Relaxed structures from a DFT study of interstitial Ni at the perfect screw dislocation in GaP (F-43m)

They can include metastable forms and reference structures, such as a clean host or a free molecule. Learned potentials proposed many of the starting structures, and made any amorphous part.

The defect in the dipole's cell (Ga288NiP288, charge +1, net moment 1 μB), relaxed in r2SCAN:
577
Lattice="20.4179 -18.8984 1.9269 19.8643 18.8984 -1.9277 0 0 15.4207" pbc="T T T"
Ga 28.947 9.844 -0.945
P 13.308 8.984 -0.711
P 26.703 9.115 -0.735
Ga 13.303 6.624 -0.642
Ga 15.532 9.786 -0.57
Ga 24.448 13.038 -0.576
P 17.792 5.89 -0.479
P 24.483 5.967 -0.541
Ga 20.01 6.702 -0.466
P 20.005 9.061 -0.507
Ga 22.228 9.87 -0.548
P 15.531 12.147 -0.538
P 22.222 12.23 -0.489
Ga 17.751 12.957 -0.454
Ga 17.819 3.533 -0.339
P 17.731 15.316 -0.314
Ga 19.943 16.137 -0.287
Ga 15.787 0.367 -0.038
Ga 39.159 0.387 0.02
P 19.872 18.492 -0.032
Ga 5.564 0.459 0.096
Ga 28.856 0.534 0.16
P 24.703 -3.514 0.385
Ga 13.576 -2.842 0.369
P 5.474 2.806 0.37
Ga 34.612 3.474 0.392
Ga 26.926 -2.708 0.478
P 32.389 2.624 0.526
Ga 7.699 3.554 0.61
Ga 11.351 -6.051 0.739
P 11.394 -3.733 0.661
P 7.7 5.925 0.714
P 29.221 -6.676 0.821
Ga 30.089 6.697 0.85
P 30.086 9.055 0.936
Ga 9.931 6.668 1.032
P 9.937 9.036 0.955
P 9.09 -6.697 1.069
Ga 31.441 -5.908 1.158
P 31.42 -3.51 1.247
Ga 27.889 3.73 1.197
P 27.823 6.043 1.153
Ga 12.177 9.781 1.17
Ga 25.586 9.891 1.236
P 12.236 2.678 1.297
P 14.436 5.857 1.329
P 25.589 12.254 1.307
Ga 6.766 -2.661 1.45
Ga 16.659 6.658 1.426
Ga 23.351 6.74 1.393
P 16.654 9.019 1.375
P 23.355 9.097 1.365
Ga 18.876 9.827 1.421
Ga 14.404 12.93 1.375
P 4.554 -3.498 1.518
Ga 33.668 -2.813 1.521
P 10.301 -0.553 1.503
Ga 14.45 3.495 1.473
P 21.135 5.923 1.471
P 18.868 12.186 1.469
Ga 21.089 12.996 1.463
P 18.942 2.742 1.624
P 25.652 2.821 1.554
Ga 21.149 3.566 1.607
P 21.058 15.354 1.614
P 33.526 -0.461 1.822
Ga 12.439 0.354 1.847
Ga 25.579 0.411 1.8
P 23.405 -0.379 1.922
Ga 2.199 0.422 1.924
Ga 19.021 0.389 1.902
Ga 35.775 0.358 1.922
P 16.819 -0.434 1.952
P 6.686 -0.324 2.004
P 19.227 -16.156 2.196
Ga 21.442 -15.336 2.214
P 21.34 -3.546 2.211
Ga 16.884 -2.791 2.193
P 21.416 -12.977 2.349
P 14.672 -3.604 2.316
Ga 23.555 -2.73 2.252
P 35.732 2.705 2.281
Ga 4.362 3.585 2.31
Ga 16.942 -12.248 2.389
Ga 23.639 -12.173 2.425
P 16.932 -9.885 2.442
Ga 19.158 -9.077 2.397
P 19.147 -6.715 2.352
Ga 14.684 -5.963 2.443
Ga 21.369 -5.907 2.36
P 14.712 -13.058 2.478
P 23.635 -9.809 2.455
P 25.864 -6.639 2.519
P 28.127 -3.481 2.541
Ga 10.196 -2.8 2.498
Ga 12.462 -9.104 2.646
Ga 25.861 -9.005 2.588
P 8.824 2.885 2.624
Ga 31.297 3.478 2.575
P 12.461 -6.751 2.664
Ga 28.104 -5.866 2.696
Ga 28.968 0.556 2.744
P 31.212 5.849 2.708
Ga 8.743 0.564 2.897
Ga 28.949 9.856 2.915
P 11.077 5.87 3.026
P 32.599 -6.758 3.081
Ga 7.963 -5.86 3.057
P 28.977 2.933 3.117
Ga 11.076 3.497 3.123
Ga 26.702 6.749 3.141
P 13.297 9.017 3.147
P 26.708 9.105 3.138
P 7.986 -3.485 3.218
Ga 30.341 -2.805 3.245
Ga 13.305 6.649 3.216
P 24.476 5.967 3.316
P 20.002 9.053 3.348
Ga 15.527 9.798 3.285
Ga 22.225 9.863 3.31
P 15.52 12.16 3.318
Ga 24.446 13.029 3.274
P 34.814 -3.608 3.429
Ni 26.903 1.927 3.446
P 17.785 5.878 3.376
Ga 20.004 6.694 3.39
P 22.221 12.222 3.365
Ga 17.743 12.965 3.403
Ga 3.407 -2.723 3.503
P 15.586 2.702 3.459
Ga 17.805 3.518 3.518
Ga 24.445 3.62 3.451
P 17.716 15.326 3.545
Ga 37.027 -2.793 3.553
P 22.261 2.773 3.557
Ga 19.931 16.143 3.573
P 3.265 -0.378 3.833
P 36.963 -0.435 3.791
P 26.826 -0.345 3.761
Ga 15.626 0.356 3.821
Ga 22.324 0.42 3.825
Ga 39.17 0.387 3.843
P 19.846 18.498 3.836
P 13.381 -0.46 3.92
P 20.14 -0.41 3.85
Ga 32.585 0.344 3.895
Ga 5.446 0.427 3.917
P 22.565 -16.123 4.119
P 18.006 -3.584 4.133
Ga 20.216 -2.766 4.109
Ga 18.094 -15.38 4.153
P 24.706 -3.489 4.246
Ga 13.523 -2.81 4.223
P 30.434 -0.549 4.24
P 5.486 2.797 4.227
P 18.066 -13.018 4.296
Ga 20.291 -12.206 4.285
P 20.283 -9.843 4.327
P 22.502 -6.67 4.312
Ga 18.028 -5.944 4.274
Ga 34.601 3.493 4.27
P 24.758 -12.954 4.358
Ga 13.591 -12.275 4.45
Ga 15.813 -9.113 4.387
Ga 22.509 -9.037 4.367
P 15.808 -6.752 4.355
Ga 24.73 -5.865 4.405
Ga 26.947 -2.727 4.366
P 32.378 2.669 4.444
Ga 26.983 -12.17 4.531
P 13.587 -9.917 4.525
P 26.983 -9.811 4.537
P 11.277 -3.51 4.497
Ga 7.689 3.671 4.506
Ga 11.299 -5.904 4.588
P 7.683 6.002 4.583
P 29.229 -6.704 4.68
Ga 30.071 6.663 4.707
Ga 29.22 -9.067 4.759
P 9.94 9.046 4.814
P 30.077 9.03 4.783
P 9.079 -6.675 4.93
Ga 9.936 6.681 4.887
Ga 31.489 -6.055 5.005
P 27.83 5.934 5.03
P 31.534 -3.733 5.083
Ga 12.176 9.788 5.058
Ga 25.574 9.894 5.092
P 12.224 2.63 5.182
Ga 27.839 3.582 5.182
P 14.43 5.839 5.181
P 16.652 9.015 5.225
P 23.35 9.089 5.223
P 25.573 12.249 5.165
Ga 14.404 12.927 5.246
Ga 6.785 -2.699 5.278
Ga 14.443 3.47 5.337
P 21.129 5.922 5.327
Ga 16.654 6.651 5.28
Ga 23.346 6.732 5.256
Ga 18.876 9.825 5.275
P 18.872 12.187 5.319
Ga 21.094 13 5.315
P 4.561 -3.512 5.365
Ga 33.72 -2.847 5.376
P 25.59 2.776 5.371
Ga 8.716 0.521 5.514
P 18.938 2.74 5.478
Ga 21.144 3.565 5.467
P 21.069 15.36 5.462
P 33.779 -0.49 5.697
P 16.814 -0.443 5.748
Ga 19.007 0.384 5.728
Ga 25.652 0.398 5.693
P 6.577 -0.374 5.792
P 23.443 -0.383 5.777
Ga 2.191 0.421 5.809
Ga 35.933 0.362 5.782
Ga 12.35 0.317 5.916
P 19.226 -16.159 6.046
Ga 16.874 -2.798 6.033
Ga 21.441 -15.343 6.064
P 14.663 -3.615 6.139
P 21.338 -3.547 6.072
Ga 23.55 -2.732 6.12
P 35.756 2.703 6.132
Ga 4.358 3.584 6.149
P 21.416 -12.983 6.202
Ga 16.941 -12.242 6.247
P 19.147 -6.714 6.212
Ga 21.369 -5.908 6.219
P 14.713 -13.045 6.347
Ga 23.639 -12.177 6.28
P 16.932 -9.881 6.303
P 23.63 -9.817 6.309
Ga 19.158 -9.075 6.256
Ga 14.678 -5.974 6.283
Ga 25.859 -9.03 6.437
P 25.853 -6.665 6.369
P 28.102 -3.536 6.394
P 8.82 2.76 6.414
Ga 12.451 -9.118 6.468
P 12.45 -6.758 6.46
Ga 28.088 -5.904 6.546
P 30.424 -0.566 6.546
Ga 31.18 3.506 6.499
Ga 10.195 -2.895 6.566
P 31.203 5.871 6.576
Ga 28.943 9.835 6.766
Ga 7.943 -5.874 6.925
Ga 30.35 -2.894 6.894
P 10.289 -0.571 6.909
P 11.064 5.864 6.877
P 32.594 -6.75 6.995
Ga 11.038 3.497 6.953
Ga 26.695 6.751 6.974
P 13.308 8.983 6.999
P 26.701 9.1 6.98
P 7.947 -3.513 7.105
P 28.963 2.761 7.054
Ga 13.303 6.624 7.069
Ga 15.532 9.786 7.141
Ga 24.448 13.037 7.135
P 17.791 5.889 7.232
P 24.479 5.938 7.164
Ga 20.01 6.7 7.248
P 20.004 9.059 7.204
Ga 22.227 9.869 7.166
P 15.531 12.146 7.173
P 22.222 12.229 7.222
P 34.808 -3.612 7.317
P 15.61 2.708 7.321
Ga 24.469 3.582 7.338
Ga 17.751 12.957 7.256
Ga 37.02 -2.795 7.424
Ga 3.421 -2.715 7.351
P 22.263 2.77 7.411
Ga 17.817 3.531 7.376
P 17.731 15.316 7.396
Ga 19.943 16.137 7.423
Ga 32.495 0.319 7.536
P 3.347 -0.366 7.691
P 20.107 -0.407 7.699
P 26.718 -0.387 7.682
P 36.96 -0.441 7.707
Ga 15.787 0.365 7.673
Ga 22.308 0.415 7.666
Ga 39.157 0.387 7.729
P 19.872 18.492 7.677
P 13.638 -0.488 7.757
Ga 5.564 0.459 7.807
Ga 28.853 0.517 7.947
P 22.558 -16.121 7.978
Ga 18.104 -15.371 8.008
P 17.988 -3.578 7.986
Ga 20.2 -2.762 7.962
Ga 20.294 -12.207 8.138
Ga 18.018 -5.939 8.128
P 24.698 -3.522 8.101
Ga 13.574 -2.844 8.079
P 5.475 2.805 8.08
Ga 34.59 3.472 8.11
P 18.072 -13.014 8.15
P 24.76 -12.953 8.216
P 20.283 -9.847 8.182
Ga 15.803 -9.104 8.243
Ga 22.507 -9.043 8.223
P 15.795 -6.742 8.212
P 22.498 -6.682 8.168
Ga 26.921 -2.714 8.205
Ga 13.578 -12.253 8.312
Ga 24.723 -5.883 8.26
P 32.367 2.632 8.264
Ga 7.7 3.553 8.32
Ga 26.98 -12.151 8.416
P 13.57 -9.886 8.381
P 26.984 -9.794 8.407
Ga 11.348 -6.054 8.449
P 11.393 -3.736 8.371
P 7.7 5.924 8.425
P 29.224 -6.685 8.538
Ga 29.227 -9.056 8.62
Ga 30.077 6.689 8.57
P 30.081 9.05 8.647
Ga 9.931 6.667 8.744
P 9.938 9.033 8.668
P 9.088 -6.703 8.778
Ga 31.442 -5.909 8.869
P 27.823 6.006 8.874
Ga 12.177 9.78 8.88
Ga 25.586 9.888 8.947
P 31.423 -3.51 8.961
P 12.237 2.678 9.009
Ga 27.828 3.678 8.955
P 14.436 5.857 9.04
P 25.588 12.253 9.016
Ga 16.66 6.657 9.137
Ga 23.358 6.727 9.104
P 16.654 9.018 9.086
P 23.358 9.088 9.074
Ga 18.876 9.826 9.133
Ga 14.405 12.93 9.085
P 4.553 -3.498 9.228
Ga 33.67 -2.81 9.233
Ga 6.766 -2.662 9.16
P 10.302 -0.554 9.213
P 25.629 2.792 9.237
Ga 14.451 3.494 9.186
P 21.137 5.919 9.182
P 18.868 12.186 9.179
Ga 21.089 12.996 9.173
P 18.943 2.74 9.339
Ga 21.152 3.561 9.327
P 21.058 15.354 9.324
P 33.526 -0.458 9.53
P 23.401 -0.384 9.631
Ga 2.199 0.422 9.633
Ga 12.44 0.353 9.558
Ga 19.018 0.387 9.618
Ga 25.578 0.421 9.551
Ga 35.775 0.359 9.632
P 16.817 -0.436 9.665
P 6.686 -0.324 9.714
P 19.225 -16.157 9.906
Ga 21.44 -15.337 9.924
P 21.33 -3.55 9.92
Ga 16.882 -2.793 9.904
P 14.67 -3.606 10.027
Ga 23.542 -2.733 9.963
P 35.731 2.707 9.991
Ga 4.362 3.585 10.019
P 21.414 -12.978 10.059
Ga 16.937 -12.25 10.099
Ga 23.637 -12.175 10.135
Ga 19.155 -9.08 10.108
P 19.143 -6.718 10.062
Ga 21.364 -5.91 10.07
P 14.708 -13.058 10.191
P 16.929 -9.887 10.153
P 23.634 -9.811 10.166
P 25.863 -6.644 10.229
Ga 14.681 -5.965 10.153
Ga 10.196 -2.801 10.208
Ga 25.86 -9.008 10.298
P 28.127 -3.49 10.252
P 8.824 2.884 10.334
Ga 31.223 3.5 10.322
Ga 12.458 -9.108 10.358
P 12.459 -6.753 10.375
Ga 28.103 -5.87 10.407
P 31.222 5.868 10.424
Ga 8.743 0.563 10.607
Ga 28.88 0.564 10.565
Ga 28.949 9.858 10.624
P 11.077 5.869 10.737
P 32.6 -6.759 10.791
Ga 7.963 -5.862 10.766
P 28.969 2.885 10.829
Ga 11.076 3.497 10.834
Ga 26.706 6.748 10.848
P 26.71 9.105 10.847
P 7.987 -3.486 10.928
Ga 13.305 6.649 10.927
P 13.297 9.017 10.858
Ga 30.34 -2.806 10.958
P 24.483 5.952 11.026
Ga 15.527 9.798 10.996
Ga 22.227 9.86 11.017
P 15.521 12.16 11.028
Ga 24.446 13.031 10.983
P 34.815 -3.608 11.138
P 17.787 5.878 11.087
Ga 20.007 6.692 11.1
P 20.003 9.052 11.058
P 22.222 12.22 11.073
Ga 17.743 12.965 11.113
Ga 3.407 -2.722 11.213
P 15.59 2.702 11.172
Ga 17.811 3.518 11.233
Ga 24.495 3.595 11.15
Ga 37.028 -2.792 11.263
P 22.287 2.777 11.268
P 17.716 15.326 11.255
Ga 19.931 16.144 11.284
P 3.265 -0.377 11.543
P 36.966 -0.435 11.499
P 26.825 -0.328 11.459
Ga 15.627 0.356 11.534
Ga 22.332 0.422 11.537
P 19.846 18.498 11.546
P 13.382 -0.459 11.632
P 20.145 -0.407 11.564
Ga 5.446 0.427 11.628
Ga 32.589 0.353 11.601
Ga 39.173 0.388 11.552
P 22.565 -16.123 11.829
P 18.007 -3.582 11.844
Ga 20.216 -2.763 11.82
Ga 18.092 -15.379 11.862
P 24.693 -3.502 11.948
Ga 13.524 -2.809 11.934
P 30.45 -0.554 11.945
P 5.486 2.798 11.937
P 18.066 -13.018 12.006
Ga 20.29 -12.207 11.995
P 20.281 -9.845 12.037
P 22.498 -6.675 12.021
Ga 18.029 -5.941 11.984
Ga 26.905 -2.67 12.018
Ga 34.604 3.499 11.979
P 24.758 -12.954 12.068
Ga 15.815 -9.108 12.097
Ga 22.507 -9.039 12.077
P 15.81 -6.749 12.066
Ga 24.723 -5.868 12.112
P 32.386 2.68 12.144
Ga 13.593 -12.266 12.163
Ga 26.983 -12.17 12.241
P 13.591 -9.91 12.236
P 26.983 -9.811 12.248
P 11.278 -3.509 12.207
Ga 7.689 3.671 12.217
Ga 11.3 -5.903 12.299
P 7.683 6.002 12.294
P 29.228 -6.704 12.391
Ga 30.077 6.679 12.412
Ga 29.219 -9.066 12.47
P 9.939 9.047 12.525
P 30.081 9.042 12.495
P 9.08 -6.673 12.641
Ga 9.935 6.682 12.598
Ga 31.49 -6.058 12.715
P 27.843 5.938 12.735
P 31.535 -3.738 12.793
Ga 27.841 3.573 12.827
Ga 12.176 9.788 12.769
Ga 25.575 9.9 12.797
P 12.224 2.631 12.893
P 14.43 5.84 12.891
P 16.653 9.015 12.935
P 23.353 9.091 12.931
P 25.573 12.254 12.874
Ga 6.786 -2.698 12.988
Ga 14.443 3.471 13.047
P 21.136 5.922 13.037
Ga 16.655 6.652 12.99
Ga 23.352 6.733 12.954
Ga 18.877 9.826 12.984
P 18.872 12.187 13.028
Ga 14.404 12.927 12.956
Ga 21.095 12.999 13.024
P 4.561 -3.511 13.075
Ga 33.72 -2.848 13.084
P 25.623 2.81 13.091
Ga 8.715 0.522 13.224
P 18.953 2.743 13.192
Ga 21.166 3.565 13.175
P 21.069 15.36 13.171
P 33.789 -0.49 13.398
Ga 19.013 0.387 13.439
Ga 25.695 0.462 13.356
P 6.577 -0.373 13.502
P 16.819 -0.44 13.46
P 23.484 -0.366 13.479
Ga 2.191 0.422 13.52
Ga 35.941 0.362 13.491
Ga 12.35 0.318 13.627
Ga 16.877 -2.794 13.744
P 19.228 -16.158 13.754
Ga 21.443 -15.342 13.774
P 21.345 -3.539 13.782
Ga 23.558 -2.717 13.821
P 35.766 2.704 13.836
P 21.417 -12.982 13.912
P 19.151 -6.71 13.922
Ga 21.373 -5.901 13.928
P 14.667 -3.612 13.85
Ga 4.358 3.585 13.86
Ga 16.945 -12.238 13.958
Ga 23.64 -12.176 13.99
P 16.936 -9.877 14.013
P 23.631 -9.815 14.019
Ga 19.161 -9.071 13.966
Ga 14.681 -5.97 13.994
P 14.719 -13.039 14.057
Ga 25.859 -9.027 14.147
P 25.852 -6.663 14.077
P 28.087 -3.518 14.072
P 8.82 2.76 14.124
Ga 12.456 -9.111 14.178
P 12.453 -6.752 14.17
Ga 28.083 -5.884 14.247
P 30.444 -0.58 14.24
Ga 31.202 3.511 14.186
Ga 10.196 -2.894 14.276
P 31.21 5.876 14.281
Ga 7.944 -5.872 14.635
Ga 30.337 -2.905 14.599
P 10.289 -0.57 14.62
P 11.064 5.864 14.587
P 32.594 -6.751 14.706
P 28.976 2.775 14.727
Ga 11.037 3.498 14.663
Ga 26.701 6.77 14.664
P 7.947 -3.511 14.815
P 34.808 -3.612 15.026
P 15.612 2.709 15.029
Ga 24.497 3.619 15
Ga 37.02 -2.795 15.135
Ga 3.421 -2.715 15.061
P 22.294 2.779 15.131
Ga 32.51 0.305 15.238
P 3.347 -0.366 15.402
P 20.124 -0.4 15.407
P 26.724 -0.377 15.365
P 36.962 -0.441 15.418
Ga 22.33 0.421 15.361
P 13.638 -0.486 15.468
P 22.559 -16.12 15.688
Ga 18.112 -15.368 15.716
P 17.995 -3.573 15.697
Ga 20.209 -2.756 15.671
Ga 20.297 -12.204 15.848
Ga 18.022 -5.934 15.838
P 18.076 -13.012 15.86
P 24.76 -12.952 15.927
P 20.286 -9.844 15.892
Ga 22.51 -9.04 15.933
P 15.799 -6.738 15.922
P 22.501 -6.678 15.878
Ga 13.585 -12.248 16.019
Ga 15.807 -9.101 15.953
Ga 24.726 -5.878 15.967
Ga 26.98 -12.149 16.126
P 13.574 -9.882 16.091
P 26.984 -9.791 16.117
Ga 29.225 -9.05 16.329
